First-principles data

compound & space group & case & functional & remark & calculated band gap E$_g$ [eV] & measured \\
\hline
LaScAl$_2$O$_6$ & P-3m1 & uniaxial strain ε = +1.5% along [11-20] & PBE0 & - & 5.86 & - \\
Mn$_4$NO & I4$_1$md & - & HSE06 & not the ground state & 0.00 & - \\
CdClI & C2/m & - & LDA (VWN) & - & 2.18 & - \\
cubic perovskite lanthanum titanium trioxide & - & at p = 16 GPa & HSE06 & - & 0.00 & LaTiO3 (orthorhombic perovskite, Pnma) at ambient pressure: band gap = 0.2 eV (Mott gap) \\
PbHg$_2$STe$_2$ & Imm2 & - & GW (G₀W₀@r²SCAN) & - & 1.11 & - \\
Ta$_2$WFe & P4/mmm & ferromagnetic (110) planes stacked antiferromagnetically & HSE06 & - & 0.00 & - \\
MnFe$_7$ & I4/mmm & [100]–[001] shear strain: +5.4% & PBEsol+DMFT & - & 0.00 & - \\
carbon bisulfide & Cmce & - & HSE06+D3 & - & 4.25 & - \\